Task: estimate the DFT-r2SCAN result for OsReTa2 (Fm-3m, no. 225).
Answer: bulk modulus 305 GPa